Relaxed structures from a DFT study of these cases:
- a layer of atomic F on the Si/Ti-terminated TiSi(210) surface; axes b < c < a, 10.3 F atoms/nm²
- subsurface interstitial F under the Si/Ti-terminated TiSi(210) surface; axes b < c < a
- inward diffusion of F at the Si/Ti-terminated TiSi(210) surface; axes b < c < a
- outward diffusion of F at the Si/Ti-terminated TiSi(210) surface; axes b < c < a
- the transition state for diffusion of F into the Si/Ti-terminated TiSi(210) surface; axes b < c < a

They can include metastable forms, forms that only their symmetry keeps from distorting, and reference structures, such as a clean host or a free molecule. Many lattices were held, and may come from another functional. Learned potentials proposed many of the starting structures, and made any amorphous part.

A slab (10 F, 40 Si and 40 Ti atoms), relaxed in rev-vdW-DF2 with the first 24 atoms held:
90
Lattice="10.9641 0 0 -4.5495 8.8918 0 0 0 24" pbc="T T F"
Si 2.249 3.132 5.5
Si 7.063 4.437 5.5
Si -0.026 7.578 5.5
Si 4.788 8.883 5.5
Ti 0.701 1.08 5.642
Ti 4.493 4.382 5.642
Ti -1.574 5.526 5.642
Ti 2.218 8.828 5.642
Ti 3.853 1.25 6.136
Ti 8.75 2.393 6.136
Ti 1.578 5.696 6.136
Ti 6.475 6.839 6.136
Si 6.18 2.338 6.278
Si 0.03 3.644 6.278
Si 3.905 6.785 6.278
Si -2.245 8.089 6.278
Si -0.157 1.901 7.926
Si 4.657 3.206 7.926
Si -2.432 6.347 7.926
Si 2.382 7.652 7.926
Ti 2.087 3.151 8.068
Ti 6.984 4.295 8.068
Ti -0.188 7.597 8.068
Ti 4.709 8.741 8.068
Ti 1.439 0.035 8.582
Ti 6.348 1.16 8.6
Ti -0.834 4.478 8.582
Ti 4.063 5.595 8.568
Si 3.77 1.116 8.699
Si 8.592 2.41 8.705
Si 1.498 5.557 8.707
Si 6.312 6.852 8.704
Si 6.096 5.053 10.294
Si 8.395 0.688 10.368
Si 2.269 2.027 10.357
Si -0.009 6.434 10.357
Ti -0.308 1.897 10.51
Ti 4.57 3.054 10.51
Ti -2.552 6.342 10.463
Ti 2.307 7.526 10.519
Ti 7.765 3.274 10.993
Ti 1.692 4.399 11.004
Ti 5.442 7.689 10.965
Ti -0.564 8.849 10.988
Si 1.454 0.018 11.137
Si -0.848 4.297 11.137
Si 6.203 1.24 11.224
Si 3.919 5.637 11.156
F 7.082 6.886 12.112
Si -0.124 0.715 12.827
Si 3.732 3.874 12.792
Si -2.3 5.091 12.825
Si 1.46 8.36 12.804
Ti 8.264 0.697 12.946
Ti 5.963 5.146 12.928
Ti -0.054 6.265 12.906
Ti 2.177 1.821 12.969
Ti -0.712 3.099 13.439
Si 7.644 3.087 13.54
Ti 3.002 6.451 13.451
Si -0.796 8.762 13.546
Si 1.517 4.35 13.626
Ti 5.282 1.977 13.713
Si 5.259 7.59 13.735
Ti -3.074 7.542 14.036
Si 6.198 4.047 15.239
Si -0.867 7.021 15.248
Ti 3.571 3.927 15.321
Ti -2.416 5.001 15.331
Ti -0.247 0.612 15.368
Si 1.329 2.632 15.42
Ti 1.266 8.352 15.352
Si 3.832 8.428 15.365
Ti 3.049 0.755 15.778
Ti 7.883 1.959 15.759
Ti 5.47 6.323 16.031
Si -0.907 3.049 16.096
Ti 0.622 5.142 16.072
Si 2.948 6.27 16.062
Si 5.35 2.04 16.273
Si -3.067 7.637 16.504
F 4.803 0.5 17.04
F 1.961 7.282 17.158
F 6.473 8.345 17.246
F 4.233 2.875 17.282
F 6.646 2.041 17.461
F -2.816 6.292 17.465
F -2.135 8.694 17.523
F 5.49 5.935 17.793
F 0.482 5.139 17.865

A slab (10 F, 40 Si and 40 Ti atoms), relaxed in rev-vdW-DF2 with the first 24 atoms held:
90
Lattice="10.9641 0 0 -4.5495 8.8918 0 0 0 24" pbc="T T F"
Si 2.249 3.132 5.5
Si 7.063 4.437 5.5
Si -0.026 7.578 5.5
Si 4.788 8.883 5.5
Ti 0.701 1.08 5.642
Ti 4.493 4.382 5.642
Ti -1.574 5.526 5.642
Ti 2.218 8.828 5.642
Ti 3.853 1.25 6.136
Ti 8.75 2.393 6.136
Ti 1.578 5.696 6.136
Ti 6.475 6.839 6.136
Si 6.18 2.338 6.278
Si 0.03 3.644 6.278
Si 3.905 6.785 6.278
Si -2.245 8.089 6.278
Si -0.157 1.901 7.926
Si 4.657 3.206 7.926
Si -2.432 6.347 7.926
Si 2.382 7.652 7.926
Ti 2.087 3.151 8.068
Ti 6.984 4.295 8.068
Ti -0.188 7.597 8.068
Ti 4.709 8.741 8.068
Ti -0.826 4.481 8.54
Ti 1.443 0.021 8.612
Ti 6.346 1.163 8.595
Ti 4.077 5.6 8.573
Si 3.767 1.116 8.704
Si 8.596 2.403 8.7
Si 1.503 5.56 8.698
Si 6.315 6.859 8.705
Si -0.019 6.418 10.342
Si 8.385 0.674 10.364
Si 2.253 1.94 10.379
Si 6.116 5.132 10.353
Ti -0.297 1.837 10.483
Ti 4.559 3.085 10.502
Ti -2.576 6.336 10.461
Ti 2.285 7.526 10.513
Ti 7.757 3.268 10.975
Si -0.814 4.232 11.049
Ti 1.689 4.368 10.968
Ti 5.462 7.686 11.005
Ti -0.572 8.84 10.978
Si 3.885 5.634 11.137
Si 6.183 1.249 11.207
Si -3.138 8.707 11.253
Si -2.271 5.089 12.609
Si -0.177 0.769 12.794
Si 3.644 3.85 12.779
Si 1.455 8.367 12.789
Ti 8.24 0.721 12.929
Ti 5.78 5.091 12.878
Ti -0.095 6.293 12.885
Ti 2.134 1.834 12.966
Ti -0.771 3.161 13.428
Ti 2.997 6.449 13.43
Si 7.607 3.104 13.521
Si -0.752 8.846 13.54
Si 1.471 4.379 13.613
Si 5.275 7.592 13.619
Ti 5.266 2.026 13.687
F 7.462 5.896 13.837
Ti -3.056 7.858 13.929
Si -0.893 7.07 15.208
Ti -0.288 0.623 15.322
Ti 3.523 3.94 15.322
Si 6.16 4.084 15.301
Ti 1.244 8.386 15.344
Si 3.807 8.44 15.291
Si 1.293 2.655 15.407
Ti -2.346 4.99 15.376
Ti 7.86 1.979 15.747
Ti 3.031 0.805 15.77
Si 2.881 6.29 16.037
Si -0.921 3.034 16.113
Ti 0.564 5.169 16.068
Ti 5.375 6.393 16.113
Si 5.329 2.088 16.274
Si -3.065 7.679 16.433
F 4.782 0.511 17.01
F 1.987 7.356 17.154
F 6.424 8.318 17.171
F 4.18 2.857 17.302
F -2.892 6.316 17.404
F 6.629 2.027 17.461
F -2.178 8.719 17.499
F 0.421 5.23 17.858
F 5.316 6.014 17.872

A slab (10 F, 40 Si and 40 Ti atoms), relaxed in rev-vdW-DF2 with the first 24 atoms held:
90
Lattice="10.9641 0 0 -4.5495 8.8918 0 0 0 24" pbc="T T F"
Si 2.249 3.132 5.5
Si 7.063 4.437 5.5
Si -0.026 7.578 5.5
Si 4.788 8.883 5.5
Ti 0.701 1.08 5.642
Ti 4.493 4.382 5.642
Ti -1.574 5.526 5.642
Ti 2.218 8.828 5.642
Ti 3.853 1.25 6.136
Ti 8.75 2.393 6.136
Ti 1.578 5.696 6.136
Ti 6.475 6.839 6.136
Si 6.18 2.338 6.278
Si 0.03 3.644 6.278
Si 3.905 6.785 6.278
Si -2.245 8.089 6.278
Si -0.157 1.901 7.926
Si 4.657 3.206 7.926
Si -2.432 6.347 7.926
Si 2.382 7.652 7.926
Ti 2.087 3.151 8.068
Ti 6.984 4.295 8.068
Ti -0.188 7.597 8.068
Ti 4.709 8.741 8.068
Ti 1.444 0.029 8.577
Ti 6.348 1.155 8.591
Ti -0.827 4.477 8.566
Ti 4.075 5.598 8.573
Si 3.772 1.112 8.703
Si 8.593 2.404 8.692
Si 1.499 5.559 8.702
Si 6.315 6.86 8.707
Si 6.129 5.119 10.345
Si 8.399 0.676 10.359
Si 2.257 1.977 10.365
Si -0.014 6.429 10.361
Ti -0.315 1.909 10.493
Ti 4.577 3.069 10.498
Ti -2.585 6.365 10.489
Ti 2.302 7.525 10.512
Ti 7.75 3.248 10.951
Ti 1.679 4.389 10.981
Ti 5.464 7.684 11.003
Ti -0.591 8.845 10.995
Si -0.882 4.321 11.119
Si 3.915 5.638 11.145
Si -3.164 8.761 11.132
Si 6.196 1.22 11.197
Si -2.405 5.183 12.734
Si -0.14 0.726 12.764
Si 3.734 3.877 12.767
Si 1.447 8.34 12.781
Ti 8.26 0.663 12.927
Ti 2.176 1.827 12.946
Ti 5.982 5.142 12.898
Ti -0.094 6.278 12.932
Ti -0.716 3.137 13.394
Ti 3.052 6.466 13.43
Ti -2.984 7.575 13.374
Si 7.647 3.096 13.484
Si 1.521 4.385 13.579
Si 5.426 7.526 13.64
Si -0.773 8.811 13.582
Ti 5.305 1.985 13.652
Si 6.164 4.024 15.214
Ti -2.444 4.95 15.236
Ti -0.177 0.61 15.287
Si 1.284 2.713 15.334
Ti 3.568 3.893 15.278
Ti 1.296 8.311 15.295
Si 3.912 8.387 15.322
Si -1.126 7.159 15.35
Ti 3.074 0.975 15.746
Ti 7.923 1.939 15.686
Ti 0.573 5.236 15.984
Si 3.031 6.209 16.007
Si -0.907 3.057 16.061
Ti 5.551 6.369 16.059
Si 5.43 1.962 16.212
F 7.735 5.974 16.933
F -4.078 8.192 16.935
F 4.915 0.394 16.976
F 1.941 7.154 17.056
F 4.13 2.657 17.164
Si -2.476 7.593 17.283
F 6.657 2.044 17.436
F 2.429 0.381 17.622
F 0.333 5.202 17.775
F 5.335 6.284 17.868
F -2.319 7.187 18.821
